At the r²SCAN+rVV10 level, the reaction Sn-O-H* + SiMe3(NMe2) → Sn-O-SiMe3* + HNMe2 (next cycle's ligand exchange; following O-H* + SnCl4 → O-SnCl3* + HCl and then O-SnCl3* + H2O → O-SnCl2(OH)* + HCl and then O-SnCl2(OH)* + H2O → O-SnCl(OH)2* + HCl and then O-SnCl(OH)2* + H2O → O-Sn(OH)3* + HCl; the grafted Sn is bonded to one O and one OH of the surface) on (101)-oriented alpha-cristobalite SiO2 with a silanol number of 4.9 OH/nm2 (all single silanols) (simulation box cross-sectional area: 1.63 nm2) (remark: the reference surface relaxed to a lower form; the starting fragment isn't quite the equation's) shows an outward dipole of the supercell after the reaction and removal of any gaseous by-product, minus that of the pre-reaction surface of -0.03 e Å. According to RPBE on r²SCAN geometries, B-site Bi in hafnium diboride in P6/mmm, #191 (remark: not checked against measurements; may not be converged with the cell's size) has a heat of solution of bismuth (references: bulk Bi and bulk B) of 11.43 eV. According to rev-vdW-DF2, SiH3N(CH3)2 adsorbed on the mixed nickel/silicon-terminated (111) face of NiSi already covered with 6.9 chlorine atoms per square nanometer (slab area 1.16 × 10⁻¹⁴ cm² per cell) has a nearest surface Ni distance from adsorbate H of 1.64 Å, a d_max(C-N) within the adsorbate of 1.46 Å, a r(N–Si) within the adsorbate of 1.71 Å and a d_max(Si-H) within the adsorbate of 1.59 Å. According to RPBE, diffusion of the pair of substitutional Cu and a vacancy on Ni sites along the Σ9 (221)[1-10] symmetric tilt grain boundary in CsCl-type NiAl (remark: not checked against measurements; a lower path may exist) has an energy barrier to migration along [1-10] of 1.90 eV. According to ωB97M-V/SMD//B3LYP-D4, the aqueous cleavage of the Si-H bond of SiH2(CH3)-H (a cluster model of hydrogen-rich SiC or SiCO) by water (3 additional explicit water molecules, pure water, direct pathway without an adduct) (remark: this method missed its lab check) has a Gibbs energy of activation at 25 °C taken as the largest increase from the reactants or any preceding minimum of 138.8 kJ/mol and a decadic logarithm of the Eyring–Polanyi rate per bond in s⁻¹ at 25 °C in neat water of -11.5. At the r²SCAN level, diffusion of the interstitial N in bulk Al3Sc (remark: this method missed its lab check) shows a migration barrier E_m of 1.06 eV. According to HSE06, Cl on As's site in Al2SbAs in P-4m2 (an ordered alloy, with the pure elements as reservoirs) (remark: not checked against measurements) has a ΔH_f (E_F = E_VBM + E_g/2) of 1.06 eV, a most stable charge state with the Fermi level at midgap of 2 e, a defect formation energy ΔH_D,q (q = +2, E_F = E_V) of -0.28 eV and a defect formation energy ΔH_D,q (q = 0, E_F = E_V) of 1.21 eV. At the HSE06 ΔSCF on r²SCAN+rVV10 geometries level, a C atom (bonded to 3 H and N) of intact adsorbed MeNH2 on amorphous HfO2 bearing 6.7 OH groups per square nanometer (adsorbate coverage of 0.84 per nm²) (remark: its lab check passed, but had no case like this; one small patch, and a learned potential made the glass) shows an E_B(C 1s) (adsorbate-free surface E_vac = 0, calibrated to one experimental line) of 290.88 eV. According to r²SCAN+rVV10//rev-vdW-DF2, the reaction CCCC(CF2)O* → CCCC(CF)O* + F* on Al/Cu-terminated η2-CuAl(001) (axes b < c < a) (remark: the same calculation in rev-vdW-DF2 missed its lab check; the saddle has no imaginary mode on a rigid slab; the saddle is mainly another motion than the bond's breaking) has an activation energy from the adsorbed reactant of 0.34 eV. According to r²SCAN, a vacancy–Ga defect pair (Vac_O–Ga_Hf) in HZO in Pc, #7 (2Hf+1Zr-coordinated O site (mean 2.11 Å), net spin polarization 0 μB in the -1 charge state and 1 μB in the -2 charge state) has a total mass-weighted distortion ΔQ (-1/-2) of 3.61 amu^½ Å and a maximum displacement of any atom between the q = -1 and q = -2 geometries of 0.34 Å. According to HSE06, migration of the N_O–Vac_O pair in magnesia (path: the lowest for long-range travel, charge -1) (remark: not checked against measurements) has a diffusion barrier of 5.27 eV. According to RPBE//rev-vdW-DF2, the reaction chd* → cyclo[CH2CHCHCHCHCH]* + H* on Ru(0001) precovered with 0.6 cymene per nm² (1.59 nm² cell, chd: 1,3-cyclohexadiene, cymene: p-cymene) has an activation energy from the adsorbed reactant of 0.06 eV.